First-principles data

Zn₁₆SbSe₁₅ (space group Cm, no. 8) by PBEsol => enthalpy of formation -0.59 eV/atom